## Cu on In's site near the interface of amorphous HfO2 on amorphous In2O3, 3.2 Å into the amorphous In2O3 from interface 1
HSE results
remark: one site in one model; shallow levels aren't counted; includes a wider rearrangement of the stack
stable charge state q at EF = EV (amorphous In₂O₃): 4 e
thermodynamically stable charge state for EF at the a-In₂O₃ CBM: -1 e